Calculated properties

Within PBEsol, barium nickelate (BaNiO3) (P63mc, No. 186) (+2% biaxial strain in the (10-10) plane) is found to have an orientationally averaged effective hole mass (harmonic average) of 2.031 m0, an E_strain of 4.732 meV/atom and a half-trace of the in-plane stress tensor (compression negative) of 3.176 GPa.
RbKHgSb (F-43m, No. 216) was studied in MS-B86bl, where its density of states within about 0.2 eV of the Fermi energy equals 0.599 states/eV per atom, its average Fermi velocity equals 3.192 10⁵ m/s and its ΔE (vs. P-6m2 phase) equals 66.44 meV/atom.
Within LDA, NbIr (P4/mmm) is found to have a density of states within about 0.2 eV of the Fermi energy of 0.822 states/eV per atom and an average Fermi velocity of 6.150 10⁵ m/s.
Within PBEsol+SOC, UV2 (Fd-3m, No. 227) (+1.5% uniaxial strain along [001]) is found to have an atomic volume of 15.7 A^3/atom.
Within PBEsol, Sr2LuBiO6 (C2/m, No. 12) (-1.6% biaxial strain in the (010) plane) is found to have a theoretical smallest direct gap of 2.191 eV.
Within HSE06, Ba2Sr2SiGeS8 (Pm, No. 6) is found to have an atomic volume of 26.5 A^3/atom.
Within HSE06+D3, Sn2O3H2 (R-3) is found to have an atomic volume of 14.5 A^3/atom.
Within LMBJ, Ca2OsBiO6 (R-3, No. 148) is found to have a maximum local spin moment of 2.443 μB.
Mg2HgMnTe4 (P3m1) was studied in HSE06 (remark: not the ground state), where its magnetic moment per atom equals 0.62 μB/atom.
Within HSE06, AgCuCdSiTe4 (I-4, No. 82) (-0.8% biaxial strain in the (001) plane) is found to have a strain perpendicular to the (001) plane of 0.905 %.
Tl2O (R-3m) (+1.5% uniaxial strain along [11-20]) was studied in LDA, where its E_strain equals 0.569 meV/atom and its uniaxial normal stress (compression negative) equals 0.574 GPa.
LiBaSrO6At (F-43m, No. 216) was studied in MN15-L (remark: doubtful), where its orientationally averaged effective hole mass (harmonic average) equals 1.276 m0.